First-principles data

compound  space group  theory  phonon free energy Fph(50 K) [meV/atom]  phonon free energy Fph(100 K) [meV/atom]  phonon free energy Fph(200 K) [meV/atom]  phonon free energy Fph(298 K) [meV/atom]  phonon free energy Fph(600 K) [meV/atom]  phonon free energy Fph(1000 K) [meV/atom]
hexagonal Na3Y3B4O12  No. 186  r²SCAN  88  86  77  61  -19  -178
Ta5GeB2  I4/mcm  r²SCAN  48  46  32  10  -98  -299
tetragonal In2CdGeAs4  No. 121  r2SCAN+rVV10  27  22  -1  -35  -181  -436
tetragonal Ga4AuCu  No. 123  r²SCAN  24  19  -5  -40  -192  -453
rhombohedral In2FeBiO6  No. 146  r2SCAN+U  55  53  42  22  -76  -264
SnO2Se2Cl8  C2/c  r2SCAN+rVV10  38  33  12  -20  -157  -396
monoclinic cesium diuranate  No. 12  r²SCAN  49  45  27  0.0  -122  -340
monoclinic ZnPSeS2  No. 12  r2SCAN+rVV10  42  38  21  -6  -129  -350
trigonal lithium hexafluoromanganate(IV)  No. 164  r2SCAN+U  62  61  53  37  -50  -221
orthorhombic TiAlFeO5  No. 36  r2SCAN+U  77  76  70  58  -15  -164
η2-AlCu  -  r²SCAN  39  37  23  0.0  -115  -326
hexagonal Cs3OBr  No. 194  r2SCAN+rVV10  15  4  -33  -81  -273  -587
tetragonal Fe2Sr3O5Br2  No. 139  r2SCAN+U+rVV10  47  44  29  5  -109  -317
monoclinic MnTlF4  No. 15  r2SCAN+U  43  38  19  -9  -137  -363
cubic Cu7LaO12  No. 204  r²SCAN  68  67  60  46  -33  -194
MgZn2-type Tc2Th  -  r²SCAN  23  17  -8  -44  -199  -465